crystal, space group, system, method, remark, result
orthorhombic Hf0.5Zr0.5O2 film between (001)-oriented tungsten electrodes, -, Hf atom (bonded to 4 O at 2.08 to 2.29 Å and 2 W at 3.04 to 3.12 Å; 2.2 Å from the defect's centre; 2.4 Å into the orthorhombic Hf0.5Zr0.5O2 from the electrode's outer plane that the polarization points towards) at an O vacancy (2.0 Å into the orthorhombic Hf0.5Zr0.5O2 from the electrode's outer plane that the polarization points towards) in a stack, LAK ΔSCF on r2SCAN geometries, "atoms' shifts narrowly missed their lab check; one small model of the interface; without the defect, a final state screened by an electron from the metal, up to 1 eV under the poorly screened one; a final state screened by an electron from the metal, up to 1 eV under the poorly screened one; the frozen core made Hf's shifts 21% too large in test molecules", core-level Hf 4f binding-energy shift (relative to the same atom without the defect) -0.53 eV
the gas-phase ligand exchange B(CH3)3 + Si(CH3)3(N(CH3)2) → B(CH3)2(N(CH3)2) + Si(CH3)4, -, -, ωB97X-D3(BJ), -, reaction entropy at 298 K and 1 bar -24.2 J/(mol K); zero-point contribution to the reaction enthalpy 6.8 kJ/mol
amorphous SiO2 with 4.1 OH per nm², -, "adsorbed product of the step O-H* + O-TiBr3* → (O)2TiBr2* + HBr (earlier: TiBr4 binds at O-H and loses Br as HBr), coverage 0.69 per nm²", r2SCAN on r2SCAN+rVV10 geometries, "one small patch, and a learned potential made the glass; the surface is metastable, as it has a lower form; the product may have lower forms", shift of the vacuum level by the adsorbate (relative to the adsorbate-free surface) 0.08 eV
interstitially incorporated Si in amorphous Pd80Si20, -, "initial guess: largest voids, structure relaxed, mean across sites", r²SCAN, not checked against measurements; a learned potential made the glass, solution energy (against bulk Si) -1.04 eV
Pca2_1 Hf0.5Zr0.5O2(001) ferroelectric capacitor with RuAl(110) top and bottom electrodes in short circuit, -, "8 cation planes thick, ordered alloy, CsCl-type RuAl strained to fit the film, abrupt single-domain model, polarization counted from cubic fluorite, with 1/2 F added for each outermost cation at its top interface, at the bottom electrode", r2SCAN+rVV10, this method missed its lab check; includes any change in the interface's bonding, change in the electron barrier on polarization switching (pointing away from the electrode minus toward it) -0.03 eV; effective screening length -0.002 Å
reaction HCl* + O* → OH* + Cl* on Ru(0001) precovered with 9.8 O per nm², -, surface cell area 1.02 nm², RPBE//rev-vdW-DF2, not checked against measurements, reaction energy (each species adsorbed separately) -0.53 eV
GaP (gallium(III) phosphide), -, "point defect Hg_Ga, lowest formation energy configuration for each q", HSE, not checked against measurements, "relaxation volume (charge -1, Fermi level at the valence band top) 8.2 Å³; relaxation volume (charge -1, Fermi level at the conduction band bottom) 11.4 Å³; slope of the formation energy with tensile biaxial strain in the (001) plane (charge -1, Fermi level at the valence band top) -51 meV/%; slope of the formation energy with tensile strain under uniaxial stress along [110] (charge -1, Fermi level at the valence band top) -25 meV/%"
AlN, P63mc, "ordered alloy with Sn on 1 of 8 Al sites, wurtzite structure, neutral Al7SnN8 cell of symmetry Cm, in tension along [0001], other stresses relaxed", r²SCAN, "the cell distorts with no load, and only one orientation of that was followed", "transverse strain (along [-12-10], at 1% tensile strain) -0.2 %; transverse strain (along [-12-10], at 2.5% tensile strain) -0.4 %; transverse strain (along [-12-10], at 5% tensile strain) -0.6 %; transverse strain (along [-12-10], at 7.5% tensile strain) -0.8 %; transverse strain (along [-12-10], at 10% tensile strain) -1.1 %; transverse strain (along [-12-10], at 11.2% tensile strain) -1.1 %"